DFT results

Q: What does r2SCAN give for orthorhombic intermetallic BaHfAg4 in Pmma, orthorhombic?
A: The energy of formation is -0.02 eV per atom.

Task: estimate the derived from DFT (r²SCAN) result for triclinic K8SrCaW4ReO24As in P1, triclinic.
Answer: band gap of the r2SCAN run from which G0W0 starts 3.22 eV

Task: estimate the r²SCAN+rVV10 result for monoclinic bismuth niobium oxide (BiNbO3) in P21, monoclinic.
Answer: volume 16.0 Å³ per atom

Task: estimate the r2SCAN result for TiCrSn4 in P6222.
Answer: largest atomic moment 3.22 μB, magnetisation 0.00 T, size of the spin polarisation at Fermi level 0.00 % and lead of parallel spins over the best other order -31.4 meV per magnetic atom

Q: What does r2SCAN give for monoclinic manganese carbide (Mn5C2) in C2/c, monoclinic?
A: The energy of formation is 0.00 eV per atom.

Task: estimate the r²SCANh result for cubic cesium gold iodide (Cs2AuI) in Fm-3m, cubic.
Answer: calculated band gap 3.76 eV

Task: estimate the r²SCAN+U+rVV10 result for monoclinic cobalt hafnium tin oxide (Co2HfSnO6) in P21/c, monoclinic.
Answer: energy of formation -2.15 eV per atom

Q: What does r2SCAN give for tetragonal lithium calcium nickel nitride (LiCa2NiN2) in P42/mnm, tetragonal?
A: The volume is 15.1 Å³ per atom.